orthorhombic TiHf$_{2}$NbSe$_{8}$ (space group Cmm2) was studied in PBEsol, where its V/N equals 24 Å3/atom.

HfVO4 (space group Cmmm) was studied in CHGNet 0.3.0 (machine-learned potential), where its V/N equals 11 Å3/atom.

Within PBEsol, monoclinic LuScSi$_{2}$O$_{7}$ (space group C2) (-0.8% biaxial strain in the (010) plane) is found to have a V/N of 12 Å3/atom.

Within PBE, tetragonal Sr$_{2}$HfPbO$_{6}$ (space group P4/mmm) is found to have a V/N of 15 Å3/atom.